Simulation summary

[hybrid DFT (HSE06)] CaRhCoP2 (I-4m2), applied [110]–[001] shear of +3%: computed VBM–CBM gap = 0.00 eV
[rVV10] titanium monofluoride (R-3m): N(E) within ~0.2 eV of EF = 0.366 states/eV per atom, average band velocity magnitude at EF = 1.482 10⁵ m/s
[DFT (PBEsol)] In3BAs4 (Pmm2): V/N = 23.9 Å³/atom
[vdW-DF2] InAl4N3As2 (R3m): V/N = 17.2 Å³/atom
[PET-OMat-S (machine-learned potential)] EuB2 (I4/mmm) (remark: not the ground state): V/N = 18.0 Å³/atom
[DFT (PBEsol)] NaTe (P63/mmc): computed VBM–CBM gap = 0.00 eV
[DD-r²SCANH] KLaTi2O6 (P4/mmm): computed minimum direct band gap = 3.814 eV
[DFT (PBEsol)] In3AsS3 (Cm), +3% uniaxial strain along [001]: strain energy = 3.405 meV/atom, uniaxial stress (tension positive) = 1.329 GPa